First-principles data

Task: estimate the r²SCAN+rVV10 result for layered hexagonal (held flat) AlN with Mg on 12.5% of the cation sites and Zr on 12.5% of the cation sites, with the dopants filling whole columns along c (relaxed lattice, Al36Mg6Zr6N48 simulation cell) (remark: not checked against measurements).
Answer: lattice parameter a 3.368 Å and lattice constant c 4.315 Å

Q: What does LDA give for rock salt Al0.67Sc0.33N with Ca on 8.33% of the cation sites and Ti on 8.33% of the cation sites (stress-free, one quasi-random Al24Sc16Ti4Ca4N48 cell) (remark: not checked against measurements)?
A: The lattice parameter a is 4.261 Å.